Mg3La4 (Cmmm) was studied in rMS-RPBEl, where its electronic DOS in a window of about ±0.4 eV centered on the Fermi energy equals 1.434 states/eV per atom.

A neutral In vacancy in Ag₉In₂Zn (P4/mmm) (simulation box of 24 atoms) was studied in HSE, where its electronic DOS in a window of about ±0.4 eV centered on the Fermi energy equals 0.246 states/eV per atom.

Within HISS, neutral interstitial Cu in Al₂CuPt₂Ru (P-4m2) (simulation box of 24 atoms) is found to have an electronic DOS in a window of about ±0.4 eV centered on the Fermi energy of 0.340 states/eV per atom.

Within r²SCAN, Cu₄Pd (C2/m) is found to have an electronic DOS in a window of about ±0.4 eV centered on the Fermi energy of 0.306 states/eV per atom.